{"formula": "amorphous indium gallium zinc oxide with an atomic ratio of In:Ga:Zn = 3:1:1", "case": "O atom (bonded to 2 In and 1 Ga at 1.81 to 2.15 Å), defect-free, quenched sample 5", "xc": "LAK on r2SCAN geometries", "remark": "such values missed their lab check; a learned potential made the glass", "¹⁷O QCC (C_Q) [MHz]": 5.54}